Simulation summary

| compound | system | theory | remark | result |
|---|---|---|---|---|
| the gas-phase protolysis ScCp3 + HI → ScCp2I + CpH | - | ωB97M-V//ωB97X-D3(BJ) | - | Eckart tunneling correction factor for the highest transition state at 100 °C 1; Eckart tunneling correction factor for the highest transition state at 200 °C 1; Eckart tunneling correction factor for the highest transition state at 300 °C 1; Eckart tunneling correction factor for the highest transition state at 400 °C 1 |
| the gas-phase reaction RuO4 + Si(NH2)(OSiH3)3 → RuO3(NHSi(OSiH3)3)(OH) | second reactant: a molecular model of an amino group on oxide; surface modeled: silicon oxynitride | ωB97M-V//ωB97X-D3(BJ) | spin-contaminated | Eckart tunneling correction factor for the highest transition state at 100 °C 3.6; Eckart tunneling correction factor for the highest transition state at 200 °C 2.2; Eckart tunneling correction factor for the highest transition state at 300 °C 1.7; Eckart tunneling correction factor for the highest transition state at 400 °C 1.5 |
| the gas-phase protolysis HfCl4 + HCOOH → Hf(HCOO)Cl3 + HCl | - | ωB97M-V//ωB97X-D3(BJ) | - | Eckart tunneling correction factor for the highest transition state at 100 °C 1; Eckart tunneling correction factor for the highest transition state at 200 °C 1; Eckart tunneling correction factor for the highest transition state at 300 °C 1; Eckart tunneling correction factor for the highest transition state at 400 °C 1 |
| gas-phase oxidative addition Ru(tmm)(CO)2 + CH3CH2I → Ru(C2H5)(tmm)I(CO)2 | tmm: trimethylenemethane | ωB97M-V//ωB97X-D3(BJ) | - | Eckart tunneling correction factor for the highest transition state at 100 °C 1.1; Eckart tunneling correction factor for the highest transition state at 200 °C 1.1; Eckart tunneling correction factor for the highest transition state at 300 °C 1; Eckart tunneling correction factor for the highest transition state at 400 °C 1 |
| gas-phase proton-transfer reaction Al(CH3)3 + N2H4 → Al(NH2NH)(CH3)2 + CH4 | - | ωB97M-V//ωB97X-D3(BJ) | - | Eckart tunneling correction factor for the highest transition state at 100 °C 3.6; Eckart tunneling correction factor for the highest transition state at 200 °C 2.2; Eckart tunneling correction factor for the highest transition state at 300 °C 1.7; Eckart tunneling correction factor for the highest transition state at 400 °C 1.5 |
| the gas-phase addition MoO2Br2 + NH3 → MoO(NH2)(OH)Br2 | - | ωB97M-V//ωB97X-D3(BJ) | - | Eckart tunneling correction factor for the highest transition state at 100 °C 2.9; Eckart tunneling correction factor for the highest transition state at 200 °C 1.8; Eckart tunneling correction factor for the highest transition state at 300 °C 1.5; Eckart tunneling correction factor for the highest transition state at 400 °C 1.3 |
| the gas-phase addition MoO2F2 + SiH4 → MoO(SiH3)(OH)F2 | - | ωB97M-V//ωB97X-D3(BJ) | - | Eckart tunneling correction factor for the highest transition state at 100 °C 6.9; Eckart tunneling correction factor for the highest transition state at 200 °C 2.8; Eckart tunneling correction factor for the highest transition state at 300 °C 1.9; Eckart tunneling correction factor for the highest transition state at 400 °C 1.6 |
| the gas-phase reaction Mo(MeCp)(CO)2(NO) + C6H5OH → Mo(OC6H5)(CO)2(NO) + MeCpH | second reactant: a molecular model of a phenolic hydroxyl; surface modeled: an oxidised carbon mask, or a resist; MeCpH: 1-methylcyclopentadiene | ωB97M-V//ωB97X-D3(BJ) | - | Eckart tunneling correction factor for the highest transition state at 100 °C 1; Eckart tunneling correction factor for the highest transition state at 200 °C 1; Eckart tunneling correction factor for the highest transition state at 300 °C 1; Eckart tunneling correction factor for the highest transition state at 400 °C 1 |
| addition MoO2Cl2(g) + Si2H6(g) → MoO(SiH3O)(SiH3)Cl2(g) | - | ωB97M-V//ωB97X-D3(BJ) | - | Eckart tunneling correction factor for the highest transition state at 100 °C 1; Eckart tunneling correction factor for the highest transition state at 200 °C 1; Eckart tunneling correction factor for the highest transition state at 300 °C 1; Eckart tunneling correction factor for the highest transition state at 400 °C 1 |
| oxidative addition reaction Ru(C6H6) + NH3 → RuH(C6H6)(NH2) in the gas phase | - | ωB97M-V//ωB97X-D3(BJ) (ωB97X-V for some structures) | - | Eckart tunneling enhancement factor at 100 °C for the highest TS of the reaction on the triplet surface 2.4; Eckart tunneling enhancement factor at 200 °C for the highest TS of the reaction on the triplet surface 1.7; Eckart tunneling enhancement factor at 300 °C for the highest TS of the reaction on the triplet surface 1.5; Eckart tunneling enhancement factor at 400 °C for the highest TS of the reaction on the triplet surface 1.3 |
| gas-phase protolysis Ir(EtCp)(cod) + HCOOH → Ir(HCOO)(cod) + EtCpH | EtCpH: 1-ethylcyclopentadiene, cod: 1,5-cyclooctadiene | ωB97M-V//ωB97X-D3(BJ) | - | Eckart tunneling correction factor for the highest transition state at 100 °C 3.5; Eckart tunneling correction factor for the highest transition state at 200 °C 2.3; Eckart tunneling correction factor for the highest transition state at 300 °C 1.8; Eckart tunneling correction factor for the highest transition state at 400 °C 1.5 |
| exchange reaction Pt(CH3)2(CO)2(g) + SiH2Cl2(g) → Pt(CH3)Cl(CO)2(g) + SiH2ClCH3(g) | - | ωB97M-V//ωB97X-D3(BJ) | - | Eckart tunneling correction factor for the highest transition state at 100 °C 1; Eckart tunneling correction factor for the highest transition state at 200 °C 1; Eckart tunneling correction factor for the highest transition state at 300 °C 1; Eckart tunneling correction factor for the highest transition state at 400 °C 1 |
| the gas-phase oxidative addition Co(CH2CHCH2)(CO)2 + SiH4 → CoH(CH2CHCH2)(SiH3)(CO)2 | - | ωB97M-V//ωB97X-D3(BJ) | - | Eckart tunneling correction factor for the highest transition state at 100 °C 1; Eckart tunneling correction factor for the highest transition state at 200 °C 1; Eckart tunneling correction factor for the highest transition state at 300 °C 1; Eckart tunneling correction factor for the highest transition state at 400 °C 1 |
| the gas-phase abstraction Ru(dmbd)(CO)3 + OH → Ru(CH3C(CH2)C(CH2)CH2)(CO)3 + H2O | dmbd: 2,3-dimethylbutadiene | ωB97M-V//ωB97X-D3(BJ) | - | Eckart tunneling correction factor for the highest transition state at 100 °C 0.78; Eckart tunneling correction factor for the highest transition state at 200 °C 0.80; Eckart tunneling correction factor for the highest transition state at 300 °C 0.82; Eckart tunneling correction factor for the highest transition state at 400 °C 0.84 |